First-principles data

Task: estimate the DFT (PBEsol) result for AlBP2 (P3m1, No. 156).
Answer: lowest zone-center optical phonon frequency (negative if imaginary) 119.8 1/cm